First-principles data

antiperovskite La₃AlC was studied in PBEsol, where its cell volume per atom equals 27.5 A^3/atom.
strontium zirconium titanium oxide (Sr₂ZrTiO₆) (space group P4/mmm) was studied in PBEsol, where its E_form equals -3.29 eV atom⁻¹.
niobium rhenium silicide (NbReSi) (space group P6̄2m) was studied in MS2 (remark: doubtful: it includes the strain energy of another functional's geometry), where its E_form equals -0.42 eV atom⁻¹.
Within MACE-MPA-0 (machine-learned potential), intermetallic Au₂HgSn (space group P6̄m2) is found to have a Voigt–Reuss–Hill shear modulus of 9.64 GPa, a Hill-averaged Young's modulus of 27.55 GPa, a second-order elastic constant C11 of 69.85 GPa, a second-order elastic constant C12 of 62.64 GPa, a second-order elastic constant C13 of 53.39 GPa and a second-order elastic constant C33 of 116.5 GPa.
Within PBE+D3(BJ), Ta₃NbS₇Se (space group P3m1) is found to have a computed VBM–CBM gap of 0.00 eV.
Within PBEsol, Sr2TiNbO6 (space group P4/mmm) (+0.8% uniaxial strain along [001]) is found to have a density of states within about 0.2 eV of the Fermi energy of 0.192 states/eV per atom, an E(ε) − E(0) of 0.801 meV/atom and a longitudinal stress in uniaxial tension (+) or compression (−) of 2.518 GPa.
Within PBE+U, Li₂ZnOSe (space group P4/mmm) (+2.4% uniaxial strain along [100]) is found to have a cell volume per atom of 13.1 A^3/atom.
Sc2Au2Sn (space group P4/mbm) (on the lattice of Sc2Ni2Sn) was studied in PBE, where its computed VBM–CBM gap equals 0.00 eV.